DFT results

palmierite-type Sr$_{3}$V$_{2}$O$_{8}$, point defect Ti$_{Sr}$ (10-fold site), 1 out of 6 / mBEEF / total magnetic moment per cell 2 μB / maximum spin magnetic moment on a single atom 1.639 μB
Ba$_{3}$W$_{2}$O$_{9}$ (space group R$\bar{3}$c, rhombohedral), point defect Ir$_{W}$, 1 out of 4 / mBJ / total magnetic moment per cell 3 μB / maximum spin magnetic moment on a single atom 1.549 μB
Sr$_{6}$ZrO$_{8}$ (space group Fm$\bar{3}$m, cubic), point defect P$_{O}$ (6-fold site), 6.25% P substitution / DFT-PBEsol / total magnetic moment per cell 1 μB / maximum spin magnetic moment on a single atom 0.256 μB
AgAlS2 (space group P3m1), Ti substituting for Ag, 1 in 9 / PBEsol+SOC / total magnetic moment per cell 2.927 μB / maximum spin magnetic moment on a single atom 1.637 μB / maximum absolute local orbital moment 0.038 μB
chalcopyrite ZnSiAs$_{2}$, point defect Fe$_{Si}$, 1 out of 8 / r2SCAN+rVV10 / total magnetic moment per cell 4 μB / maximum spin magnetic moment on a single atom 3.356 μB
wadsleyite (Mg2SiO4) (space group Imma), Ti substituting for Mg (site 1 of 3), 1 in 8 / DFT-PBEsol / total magnetic moment per cell 1.99 μB / maximum spin magnetic moment on a single atom 1.286 μB
BaCO$_{3}$ (space group Ama2, orthorhombic), point defect K$_{Ba}$, 25% K substitution / MS1 / total magnetic moment per cell 1 μB / maximum spin magnetic moment on a single atom 0.095 μB
Ni$_{5}$Si (space group Pmmn, orthorhombic), neutral point defect V$_{Ni}$ (site 2 of 3), simulation box of 24 atoms / DFT-r2SCAN (remark: doubtful) / total magnetic moment per cell 5.724 μB